Computed values

Calculations on the reaction Cl* + H* → HCl(g) (recombinative desorption) at the two atoms of one dimer (Ge-Cl and Sn-H) on otherwise bare Ge(001)-(2×1) (slab model with a 2.56 nm² lateral cell) with rev-vdW-DF2//r2SCAN+rVV10 (remark: r2SCAN+rVV10 missed its lab check on barriers) yield an activation energy E_a of 1.23 eV, a barrier for the back reaction of the adsorbed products of 0.24 eV and an energetic span δE, max(E_j − E_i) with state j after state i, desorption included of 1.23 eV.
With HSE06 band edges on the r2SCAN+rVV10 line-up, we obtain for a shorted metal-ferroelectric-metal structure of Pca2_1 Hf0.5Zr0.5O2(111) with Ru(0001) as top and bottom electrodes (6 cation planes thick, ordered alloy, hcp Ru strained to fit the film, abrupt single-domain model, polarization counted from cubic fluorite, with W in place of all the outermost cations and 1 O added for each outermost cation at its top interface, polarized toward the top interface) (remark: this method missed its lab check; the film became distorted at an interface) an electron barrier height for polarization directed away from the interface of 2.20 eV, an n-type Schottky barrier with polarisation pointing towards the interface of 1.79 eV, a depth of the valence-band maximum below the electrode Fermi level (P away from the interface) of 3.62 eV and a hole Schottky barrier height with polarization pointing toward the interface of 4.02 eV.
With RPBE at r2SCAN's lattice, we obtain for Au_Si–C_Si in Si (q = -1, C3v) a mean bond length d_C–Si from the defect C to its 3 nearest Si atoms (64-atom host supercell, 1×1×1 k-mesh) of 1.938 angstrom.
With r2SCAN+rVV10, we obtain for a polar o-phase (Pca21) HfO2 (001) film with 6 layers of metal ions and vacuum on both sides (P_s along c, 1 × (F⁻ adsorbed on the + face, F replacing O on the − face) per cell of area 26 Å²) (remark: not checked against measurements) a cation interlayer relaxation Δd_1,2 vs. bulk (counted from the P+ surface) of -5.5 %, a cation interlayer relaxation Δd_2,3 vs. bulk (counted from the P+ surface) of -0.7 %, a cation interlayer relaxation Δd_3,4 vs. bulk (counted from the P+ surface) of -0.6 %, a cation interlayer relaxation Δd_4,5 vs. bulk (counted from the P+ surface) of 0.4 % and a cation interlayer relaxation Δd_5,6 vs. bulk (counted from the P+ surface) of -1.0 %.
With r2SCAN+rVV10, we obtain for nonpolar layered hexagonal GaN with its layers held flat and zinc substituting for 2.08% of the cations and oxygen for 2.08% of the anions (cell and ions relaxed to zero stress, single Ga47ZnN47O SQS cell) (remark: not checked against measurements) an a-axis length of 3.302 angstrom and a c lattice parameter of 4.707 angstrom.
Calculations on Va_O in monoclinic ZrO2 (charge -1, spin 1/2, on the O site with 4 Zr at a mean 2.21 Å, about C1 symmetry, nucleus: Zr with 6 O at 2.10 to 2.29 Å, with the most spin) with DD-PBE0 on HSE06 geometries yield a spin density integrated over the atom's Voronoi cell of 0.288 electrons.
Calculations on an O atom (bonded to 1 In and 3 Zn; 3.08 Å from the defect) at an O vacancy holding one H (charge -1; as H on metal; the missing O was bonded to 2 In and 2 Zn; nearest metals Zn at 1.8 Å, In at 2.0 Å, Zn at 2.3 Å, In at 2.7 Å and In at 3.7 Å) in amorphous mixed oxide of indium, gallium and zinc in the atomic proportions 5:1:6 with DFT-r2SCAN (remark: not checked against measurements; a learned potential made the glass; it may ionize in a larger cell; metals trap two of the electrons, and in HSE06 such forms are almost never as stable as charge +1; without the cell's charged background, about 0.2 eV higher per unit of positive charge; with the core hole its sign may differ) yield an O 1s XPS binding energy shift (initial-state approximation) referenced to the mean of all O sites in the defect-free film of 0.20 eV and an initial-state O 1s core-level binding energy shift relative to the same atom in the defect-free structure of -0.08 eV.
With a collision-limit estimate on ωB97M(2)//PBE0-D3(BJ) with Lindemann falloff, we obtain for the gas-phase reaction TaCp(CO)4 → Ta(CO)4 + Cp (remark: not checked against measurements) an upper bound on the rate constant as log10(k/s⁻¹), 300 °C, 100 Pa N2 of -30.0.